Calculated properties

Ge(100)-(2×1) with one OH and one H per dimer, all OH on the same side of the dimer row, reaction O-H* + Ti(NMe2)4 → O-Ti(NMe2)3* + HNMe2 (first ligand exchange), 1.28 nm² slab cell by r2SCAN+rVV10 → length of the new Ti-O bond in the product 1.82 Å
hydroxylated anatase TiO2(001) with 4.7 terminal OH/nm², reaction OH* + MeSO3H → O3SMe* + H2O (surface group's replacement), 1.28 nm² slab cell by r2SCAN+rVV10 → length of the new Ti-O bond in the product 2.02 Å
Si0.5Ge0.5(100) with Si–OH and Ge–H on each Si–Ge dimer, placed on alternate sides of the dimer row, reaction O-H* + Ti(NMe2)4 → O-Ti(NMe2)3* + HNMe2 (first ligand exchange), 1.22 nm² slab cell by r2SCAN+rVV10 (remark: one random arrangement of the alloy) → length of the new Ti-O bond in the product 1.87 Å